## wurtzite CoO(0001) with 5.7 bridging OH per nm² (a model of cobalt's native oxide), reaction C2H5O* → C2H4 + OH* at a full inhibitor layer of ethanol (bound by EtOH + OH* → C2H5O* + H2O; 5.7 per nm²), 1.40 nm² cell
transition-state theory on HSE06-D3(BJ)//r²SCAN+rVV10 results
remark: r2SCAN+rVV10 missed its lab check on layers' densities and losses; the initial surface has a lower form; the reference surface relaxed to a lower form; with estimated vibrations
log10 k_fwd (k_fwd in s⁻¹) at 250 °C: -5.1

## a-HfO₂ with an OH site density of 6.7 sites/nm², reaction C8H11O2Si* + H* → C6H6 + C2H6O2Si* at a full inhibitor layer of trimethoxy(phenyl)silane (bound by SiPh(OMe)3 + H* → SiC8H11O2* + CH4O; 2.5 per nm²), cell footprint 1.19 nm²
transition-state theory on rev-vdW-DF2//r²SCAN+rVV10 results
remark: r2SCAN+rVV10 missed its lab check on layers' densities and losses; one patch of a glass that a learned potential made; other bonds change too; with estimated vibrations
log10 k_fwd (k_fwd in s⁻¹) at 250 °C: -3.4